DFT results

Crystal & Space group & Theory & Energy of formation [eV/atom] \\
\hline
CrNiCsF$_6$ & F$\bar{4}$3m & PBE & -2.27 \\
MgLi$_2$SiSe$_4$ & I$\bar{4}$ & HSE06 & -1.11 \\